Computed values

According to AM05, intermetallic HfTiMoCu [F-43m, cubic] has a density of states within about 0.2 eV of the Fermi energy of 0.750 states/eV per atom and a mean Fermi velocity ⟨v_F⟩ of 3.761 10⁵ m/s.

At the HSE06 hybrid DFT level, intermetallic Ba3Sr [Cmmm, orthorhombic] shows a density of states within about 0.2 eV of the Fermi energy of 1.040 states/eV per atom.

At the DFT (PBEsol) level, LaNi2P2 (lanthanum nickel phosphide) [I4/mmm, tetragonal] shows a density of states within about 0.2 eV of the Fermi energy of 0.371 states/eV per atom, a Voigt–Reuss–Hill shear modulus of 85.29 GPa, an isotropic Young's modulus in the Voigt–Reuss–Hill (VRH) scheme of 212.3 GPa, a stiffness matrix element C11 of 268.2 GPa, a stiffness matrix element C12 of 78.84 GPa and a stiffness matrix element C13 of 96.52 GPa.

At the optB88-vdW level, TiRu5Si4 [P4/mmm] shows a density of states within about 0.2 eV of the Fermi energy of 0.282 states/eV per atom.

At the PBEsol+SOC level, rock-salt indium(II) selenide shows a density of states within about 0.2 eV of the Fermi energy of 0.486 states/eV per atom and a mean Fermi velocity ⟨v_F⟩ of 8.719 10⁵ m/s.

At the DFT (PBEsol) level, Sr2MgAlIn2 [Cm] (+2.25% uniaxial strain along [010], other dimensions held) shows a density of states within about 0.2 eV of the Fermi energy of 0.432 states/eV per atom, a strain energy of 3.413 meV/atom and a uniaxial normal stress (compression negative) of 1.670 GPa.

At the HSE06 hybrid DFT level, intermetallic CaLa2Zn [P4mm, tetragonal] shows a density of states within about 0.2 eV of the Fermi energy of 0.952 states/eV per atom and a mean Fermi velocity ⟨v_F⟩ of 2.808 10⁵ m/s.

At the vdW-DF2 level, tetrataenite (NiFe) shows a density of states within about 0.2 eV of the Fermi energy of 0.696 states/eV per atom, a spin polarisation near the Fermi level of -49.61 % and a largest atomic spin magnetic moment of 2.649 Bohr magnetons. As measured, Fe0.5Ni0.5 (alloy, Fm-3m) has an ordered moment of 2.6 μB (for Fe, neutron diffraction and magnetometry).